First-principles data

isolated neutral Lu–Hg atom pair, lowest electronic state found, relative to the separate atoms; scalar-relativistic Hartree-Fock (remark: not checked against measurements); E_int at R = 1.6 Å: 26.70 eV; E_int at R = 1.8 Å: 13.30 eV; E_int at R = 2 Å: 6.843 eV; E_int at R = 2.2 Å: 3.399 eV; E_int at R = 2.4 Å: 1.605 eV; E_int at R = 2.6 Å: 0.689 eV
an isolated pair of neutral Ta and Pb atoms, lowest electronic state found, relative to the separate atoms; scalar-relativistic PBE0 (remark: not checked against measurements); E_int at R = 1 Å: 342.7 eV; E_int at R = 1.1 Å: 220.0 eV